[RPBE] TiN (Fm-3m), ordered alloy with Ir substituting for 1 of 8 Ti atoms, neutral Ti7IrN8 cell of symmetry Fm-3m, in tension along [100], other stresses relaxed: true tensile stress σ at ε = 25% = 19.6 GPa, true tensile stress σ at ε = 27.5% = 19.0 GPa
[r2SCAN on HSE06 geometries] ordered Hf0.5Zr0.5O2 (Pc), Rh substituting for Hf, polar orthorhombic phase, Hf and Zr in alternate (001) planes, charge 0, spin 1/2, about C1 symmetry, nucleus: O with 1 Hf at 2.02 Å and 2 Zr at 2.02 to 2.13 Å, 2.81 Å from the atom with the most spin (remark: the sign means little, as η is near 1): ¹⁷O NQCC = 0.78 MHz
[ωB97M-V/C-PCM//B3LYP-D4] the aqueous cleavage of the Si-Si bond of SiH(SiH3)2-SiH3 (a cluster model of silicon) by HF2⁻, 1 further explicit water, etchant at 1 mol/L, associative path (remark: this method missed its lab check; with so few waters the separated reactants lie too high, so the etchant seems too reactive): ΔG of the reactant complex vs. separated reactants (25 °C) = 37.2 kJ mol⁻¹, free energy of the Si–F bond-forming transition state TS1 relative to the isolated reactants at 25 °C = 66.9 kJ mol⁻¹, G(first intermediate, adduct) − G(separated reactants) at 25 °C = 62.1 kJ mol⁻¹, Gibbs energy of the 2nd intermediate with respect to the infinitely separated reactants at 25 °C (bond ruptured, new group attached to the centre) = 102.6 kJ mol⁻¹, Gibbs free energy change from the separated reactants to the product complex at 25 °C = -51.5 kJ mol⁻¹
[PBEsol on r2SCAN+rVV10 geometries] free-standing (101) slab of tetragonal (P42/nmc) ZrO2 with 6 cation layers, indexed using lattice constants 3.6 × 3.6 × 5.2 Å, uncoated, 1 V_O and 1 Zr-site Zn per lateral cell of 45 Å², dopants confined to the outermost cation plane (remark: the same calculation in r2SCAN+rVV10 missed its lab check; the doped film is only metastable; the doped film is only metastable with the dopants in the middle; includes a rearrangement of a face with the dopants in the middle): E_seg relative to the middle of the film (negative means favorable) = -1.291 eV per Zn
[r2SCAN+rVV10] Pca2₁ Hf0.5Zr0.5O2 with 3.12% Sc on cation sites and 1.56% F on anion sites, zero stress, single Zr16Hf15ScO63F SQS, homogeneous polarization switching via Pbcm, O ions crossing the cation planes: average anion displacement relative to the cations = 0.695 Å, path-averaged Z* per anion = -2.00 e
[TASK on r2SCAN+rVV10 geometries] polar Pca2_1 ZrO2(111) slab between the (0001) faces of two ruthenium electrodes shorted together, 6 cation planes thick, hcp Ru strained to fit the film, abrupt single-domain model, polarization counted from cubic fluorite, with 1/2 F added for each outermost cation at its top interface (remark: not checked against measurements; rough, as the potential in the film isn't linear): interface-averaged electron Schottky barrier in the up-polarized state minus that in the down-polarized state = 0.10 eV
[r2SCAN on HSE06 geometries] alpha-Al2O3, F substituting for O next to Ge substituting for Al, defect charge -1, electron spin 1/2, point symmetry ~C1 (remark: this charge is never the stable one): total aluminum spin population = 0.06 electrons, total fluorine spin population = 0.01 electrons, total germanium spin population = 0.56 electrons, total oxygen spin population = 0.37 electrons
[rev-vdW-DF2//r2SCAN+rVV10] chlorine-terminated m-HfO2(-111) with a Cl surface density of 9.2 nm⁻², reaction Hf* + 4 Cl* + CH3COOH(g) → Hf vacancy + HfCl3(CH3COO)(g) + HCl(g) at a top Hf atom (originally bonded to 4 O and 3 Cl), 1.31 nm² slab cell (remark: r2SCAN+rVV10 missed its lab check on which materials etch; includes the strain of a crowded layer; may include a rearrangement of the surface): net reaction energy per atom removed = 0.79 eV
[binary-encounter-Bethe (BEB) theory on G0W0 levels//ωB97X-D3(BJ)] gaseous AlMe3(OMe2), name: (dimethyl ether)trimethylaluminium (remark: this method missed its lab check): maximum total electron-impact ionization cross section = 21.3 Å²
[rev-vdW-DF2] bare Au(111), ordered monolayer of the alkyne C12H5F17 (R-C≡CH → RCC* + ½ H2, R = 1H,1H,2H,2H-perfluorodecyl), 2.29 molecules per nm², 1 per cell (remark: not checked against measurements; without the herringbone reconstruction): grafting energy per molecule from the vapour onto the ungrafted surface (favourable when negative) = -0.52 eV, monolayer formation energy per unit area from the uncoated surface and the gas (negative if favourable) = -1.2 eV/nm², work function of the surface without the monolayer = 5.48 eV
[r2SCAN ΔSCF] amorphous oxide of In and Ga in the atomic ratio 2:1, In atom (neighbours O at 2.12, 2.14, 2.15, 2.20, 2.21 and 2.22 Å; nearest metal Ga at 3.15 Å; 2.69 Å from the defect) at interstitial H (charge +1; as a hydroxyl; nearest metals In at 2.5 Å, In at 2.7 Å, Ga at 2.7 Å, In at 2.7 Å and In at 2.9 Å) (remark: not checked against measurements; a learned potential made the glass; without the cell's charged background, about 0.2 eV higher per unit of positive charge): In 3d XPS binding energy shift vs. the mean over In atoms in the defect-free film = 0.28 eV
[ωB97M-V/SMD//B3LYP-D4] the intermediate in the aqueous cleavage of the In-N bond of InCl2(H2O)-NHIn(OH)2(H2O) (a cluster model of InN) by HCl, 3 further explicit waters, etchant at 1 mol/L, its parts already together, a path on which the metal first binds the new group; at this point: with the bond whole and a new group other than water on the metal: In–N(leaving group) Wiberg bond index = 0.41, intrinsic atomic orbital (IAO) charge on the In center = 1.20 e, net atomic charge of the leaving N from IAO population analysis = -1.00 e
[HSE06 ΔSCF on r2SCAN geometries] amorphous In-Ga-Zn oxide (In:Ga:Zn = 1:2:1), In atom (with a share of the trapped electrons; neighbours O at 2.10, 2.10, 2.44 and 2.47 Å; nearest metal Ga at 2.66 Å; 1.86 Å from the defect) at an O vacancy (charge 0; the missing O was bonded to 1 In and 2 Ga; nearest metals Ga at 1.6 Å, In at 1.9 Å, Ga at 2.4 Å, Zn at 2.8 Å and In at 3.6 Å) (remark: not checked against measurements; a learned potential made the glass): In 3d XPS binding energy shift vs. the mean over In atoms in the defect-free film = -0.14 eV
[r2SCAN] amorphous 1:3:2 indium-gallium-zinc oxide, O atom (bonded to 1 Ga and 2 Zn; 3.50 Å from the defect) at an O vacancy holding one H (charge -1; as H on metal; the missing O was bonded to 2 Ga and 1 Zn; nearest metals Ga at 1.5 Å, Ga at 1.6 Å, Zn at 2.0 Å, Ga at 3.5 Å and Zn at 3.5 Å) (remark: not checked against measurements; a learned potential made the glass; metals trap two of the electrons, and in HSE06 such forms are almost never as stable as charge +1; without the cell's charged background, about 0.2 eV higher per unit of positive charge; with the core hole its sign may differ): ΔE_B(O 1s, initial state) with respect to the pristine-film O average = -0.45 eV, ΔE_B(O 1s, initial state) with respect to the same site in the defect-free cell = -0.07 eV
[r2SCAN] amorphous 2:1:3 indium-gallium-zinc oxide, O atom (bonded to 2 In, 1 Ga and 1 Zn; 3.47 Å from the defect) at interstitial H (charge -1; as H on metal; nearest metals Zn at 1.6 Å, Zn at 1.7 Å, Zn at 2.8 Å, Zn at 2.8 Å and Ga at 3.0 Å) (remark: such values missed their lab check; a learned potential made the glass; usually not the lowest form at this charge; the sign means little, as η is near 1): ¹⁷O quadrupole coupling constant (C_Q) = -1.31 MHz, η_Q = 0.90
[PBEsol on r2SCAN geometries] hexagonal Zr (P6_3/mmc), interstitial Li (Li_i) diffusion (remark: not checked against measurements; activation energies built on it missed their lab check): migration energy along [001] = 0.06 eV, activation energy for migration in three dimensions = 0.26 eV